Simulation summary

mBEEF run on Ba2Mg2Ag2AlGa in Pm, #6 (remark: doubtful: it includes the strain energy of another functional's geometry) finished: mixing energy relative to BaMgAgGa and BaMgAgAl in the R3m structure = 0.446 meV/atom